Simulation summary

1. gas-phase dissociation GaMe2(NMe3) → GaMe2 + NMe3: r2SCAN-D4//ωB97X-D3(BJ) (remark: not checked against measurements) bond cleavage energy at 0 K 0.78 eV
2. dissociation of CH3CHF into CH3CF and H in the gas phase, parent molecule: 1-fluoroethyl radical: B2GP-PLYP-D3(BJ)//ωB97X-D3(BJ) (remark: not checked against measurements) bond cleavage energy at 0 K 3.80 eV
3. Ga(SH) → Ga + SH (gas phase): CCSD(T)//ωB97X-D3(BJ) (remark: not checked against measurements) bond cleavage energy at 0 K 3.54 eV
4. unimolecular gas-phase decomposition of TiCl2(OH)2 to TiCl2(OH) + OH: r2SCAN-D4//ωB97X-D3(BJ) (remark: not checked against measurements) bond cleavage energy at 0 K 4.59 eV
5. the gas-phase dissociation BHBr → BBr + H: B2GP-PLYP-D3(BJ)//ωB97X-D3(BJ) (remark: not checked against measurements) bond cleavage energy at 0 K 2.84 eV
6. gas-phase diatomic YF dissociating to Y + F: CCSD(T)//ωB97X-D3(BJ) (remark: not checked against measurements; an atom's spin-orbit lowering may be too small) bond cleavage energy at 0 K 7.00 eV
7. dissociation of InCl2(PH3) into InCl(PH3) and Cl in the gas phase: r2SCAN-D4//ωB97X-D3(BJ) (remark: not checked against measurements) bond cleavage energy at 0 K 2.32 eV
8. dissociation of MoH2Cl4 into MoH2Cl3 and Cl in the gas phase: B2GP-PLYP-D3(BJ)//ωB97X-D3(BJ) (remark: not checked against measurements; the neutral has a lower form) bond cleavage energy at 0 K 2.07 eV
9. gas-phase dissociation BH2(OtBu) → BH2 + OtBu: r2SCAN-D4//ωB97X-D3(BJ) (remark: not checked against measurements) bond cleavage energy at 0 K 5.71 eV
10. gas-phase dissociation ZnMe(SiCl3) → ZnMe + SiCl3: ωB97M-V//ωB97X-D3(BJ) (remark: not checked against measurements) bond cleavage energy at 0 K 3.16 eV
11. gas-phase dissociation Ge(O)Me2 → GeMe2 + O: CCSD(T)//ωB97X-D3(BJ) (remark: not checked against measurements; a structure keeps a stray imaginary mode) bond cleavage energy at 0 K 4.86 eV
12. dissociation of SnBr2I into SnBrI and Br in the gas phase: PBE0-D3(BJ)//ωB97X-D3(BJ) (remark: not checked against measurements) bond cleavage energy at 0 K 1.62 eV
13. the gas-phase dissociation SrH → Sr + H: B2GP-PLYP-D3(BJ)//ωB97X-D3(BJ) (remark: not checked against measurements) bond cleavage energy at 0 K 1.59 eV
14. gas-phase dissociation ZnCl2(PMe3) → ZnCl2 + PMe3: ωB97M-V//ωB97X-D3(BJ) (remark: not checked against measurements) bond cleavage energy at 0 K 1.01 eV
15. gas-phase dissociation MoCp2(OH)2 → MoCp2(OH) + OH: r2SCAN-D4//ωB97X-D3(BJ) (remark: not checked against measurements) bond cleavage energy at 0 K 3.04 eV
16. dissociation of SbCl2(NCO) into SbCl(NCO) and Cl in the gas phase: ωB97M-V//ωB97X-D3(BJ) (remark: not checked against measurements) bond cleavage energy at 0 K 3.37 eV